## H3Si-OSiH3
CCSD(T) (PySCF, basis: def2-TZVPD) results
reaction energy with a CF radical: -1.816 eV

## molecular F₂(HO)Si-OSiF₃
ωB97M-V (Psi4) results
reaction energy with a CF radical: -0.879 eV

## H2(H3SiO)Si-OSiH3
CCSD(T) (Psi4, basis: cc-pV(T+d)Z) results
reaction energy with a CF radical: -1.801 eV